DFT results

compound, symmetry, theory, computed least direct gap [eV], computed band gap with spin-orbit coupling [eV]
BaIn(BF₄)F₂, #1, HSE06 hybrid DFT, 5.07, 4.49